Q: What does WC give for AgGaSeS (I212121) (remark: doubtful: it includes the strain energy of another functional's geometry)?
A: The energy of mixing from AgGaS2 and AgGaSe2 in the I-42d structure is 4.345 meV/atom.